First-principles data

HSE06 hybrid DFT predicts that Cd2Hg2Mg3Zn3Se10 in Pm (remark: doubtful: it includes the strain energy of another functional's geometry) has an enthalpy of mixing ΔH$_{mix}$ from the R3m end members CdHgZn$_{3}$Se$_{5}$ and CdHgMg$_{3}$Se$_{5}$ of 3.817 meV atom⁻¹.
HSE06 hybrid DFT predicts that monoclinic Cd$_{2}$Hg$_{2}$Mg$_{5}$ZnSe$_{10}$ in Pm (remark: doubtful: it includes the strain energy of another functional's geometry) has an enthalpy of mixing ΔH$_{mix}$ from the R3m end members CdHgZn$_{3}$Se$_{5}$ and CdHgMg$_{3}$Se$_{5}$ of 2.483 meV atom⁻¹.